First-principles data

Q: What does GGA-PBEsol give for HfZr3O8 (I-42m) (remark: doubtful)?
A: The hole effective mass (harmonic mean over directions) is 1.651 m₀.

Q: What does MACE-MPA-0 (machine-learned potential) give for Al2PAs (R3m) (+2.4% shear strain between [0001] and [1-100])?
A: The E(ε) − E(0) is 1.351 meV/atom and the shear stress is 0.817 GPa.

Q: What does GGA-PBE give for Tl₂ZnZrS₄ (C2/m, #12)?
A: The calculated minimum direct band gap is 1.097 eV.

Task: estimate the HSE06@PBE result for HfGe₃Si₂N₈ (Pm, #6).
Answer: calculated minimum direct band gap 3.612 eV

Q: What does GGA-PBEsol give for Cd₅S₂Se₂Te (I4̄m2, #119) (-4.5% strain applied along the [001] axis)?
A: The cell length a is 4.382 angstrom, the unit cell dimension c is 28.68 angstrom, the ρ_calc is 5.498 g cm⁻³, the nearest-neighbor distance averaged over all atoms is 2.599 angstrom, the shortest Se nearest-neighbour distance is 2.629 angstrom and the first-shell Se bond distance (max.) is 2.633 angstrom.

Task: estimate the GLLB-SC result for ordered Hf₀.₇₅Zr₀.₂₅O₂ (Amm2, #38).
Answer: calculated band-gap energy 7.7 eV

Task: estimate the HSE06@PBE result for ordered Ge₀.₅Si₂.₅N₄ (Pm, #6) (+0.5% isotropic strain within the (010) plane).
Answer: calculated band-gap energy 5.6 eV

Q: What does optB86b-vdW give for Sn₆SSe₂Te₃ (C2, #5) (in the Pb₆SSe₂Te₃ lattice) (remark: doubtful: the gap is so narrow that the bands may be crossed or inverted)?
A: The calculated band-gap energy is 0.1 eV.